Computed values

[GFN1-xTB (tight binding)] Ni3Si (Pm-3m), +2.4% biaxial strain in the (111) plane: E_strained − E_unstrained = 4.275 meV per atom, average in-plane normal stress (+ tensile, − compressive) = 1.528 GPa
[MACE-MPA-0 (machine-learned potential)] SiGe (Pnma), +3% uniaxial strain along [010], other dimensions held: E_strained − E_unstrained = 8.571 meV per atom, uniaxial stress (+ tensile, − compressive) = 4.065 GPa
[MACE-MPA-0 (machine-learned potential)] Ga3V3N8 (P-6), [0001] axis strained by +3%, remaining dimensions unchanged: E_strained − E_unstrained = 7.925 meV per atom, uniaxial stress (+ tensile, − compressive) = 6.220 GPa
[PET-MAD-S 1.6 (machine-learned potential)] In2SeS, sheet, +2.4% biaxial strain in its plane: E_strained − E_unstrained = 8.803 meV per atom, mean in-plane 2D stress (positive = tensile) = 1.630 N/m